First-principles data

When Ba6Pt2Se (space group C2/m) is calculated with r²SCAN+rVV10, the atomic volume is 46.4 Å³/atom.
We ran r²SCAN+rVV10 on Rb<sub>2</sub>PtTe<sub>2</sub>(130) surface (space group #71) and found that its E<sub>surf</sub> is 0.43 J/m².
When Bi2Se2S (space group Pnma) is calculated with r²SCAN+rVV10, the crystallographic density D<sub>x</sub> is 7.45 g/cm³, the ΔE vs. competing phases is 10 meV per atom and the atomization energy per atom is 3.13 eV per atom.
We ran r²SCAN+U on Li<sub>2</sub>MnO<sub>2</sub> (space group #73) and found that its G is 48 GPa and its modulus of elasticity is 122 GPa.